{"formula": "La4GeTe2Se", "sg": "#10", "xc": "hybrid DFT (HSE06)", "theoretical E_gap with SO coupling [eV]": 0.00}
{"formula": "Ni-Pt-Cu compound NiPtCu", "sg": "#44", "xc": "DFT (r2SCAN)", "atomic volume [Å³/atom]": 13}
{"formula": "Tl2SeBr2Cl4", "sg": "#139", "xc": "r2SCAN+rVV10", "zz component of the Tl electric-field-gradient tensor in its principal axis system [×10²¹ V/m²]": 3.08, "quadrupole asymmetry parameter for thallium": 0.00, "zz component of the Se electric-field-gradient tensor in its principal axis system [×10²¹ V/m²]": -7.30, "quadrupole asymmetry parameter for selenium": 0.00, "zz component of the Br electric-field-gradient tensor in its principal axis system [×10²¹ V/m²]": 42.5, "quadrupole asymmetry parameter for bromine": 0.00}
{"formula": "Cs2TlSbO4", "sg": "#82", "xc": "r2SCAN+rVV10", "hull distance [meV/atom]": 81, "atomisation energy per atom [eV per atom]": 3.76, "density ρ [g/cm3]": 5.74, "SOC-corrected formation energy [eV per atom]": -1.473}
{"formula": "Y3GeTe2", "sg": "C2/m", "xc": "r2SCAN+rVV10", "bare conduction-electron plasma energy E_p [eV]": 3.67, "minimum unscreened plasma energy over polarizations [eV]": 3.34, "position of the lowest plasmon resonance [eV]": 1.11, "above-plasmon transparency window width [eV]": 0.22, "α_s (opaque sample) [%]": 63, "visible light transmittance of a 10 nm film [%]": 43}
{"formula": "C26H26Cu2N8O8", "sg": "#2", "xc": "r2SCAN+rVV10", "compression modulus [GPa]": 18}
{"formula": "SrGe2P2", "sg": "#105", "xc": "DFT (r2SCAN)", "hull distance [meV/atom]": 21, "atomisation energy per atom [eV per atom]": 3.84, "density ρ [g/cm3]": 4.15}
{"formula": "Pt3Ga4", "sg": "C2/m", "xc": "DFT (r2SCAN)", "Fermi-level DOS projected onto Pt 5d orbitals (per eV per Pt atom)": 0.18, "Fermi-level DOS projected onto Ga 4s orbitals (per eV per Ga atom)": 0.066, "Fermi-level DOS projected onto Ga 4p orbitals (per eV per Ga atom)": 0.36}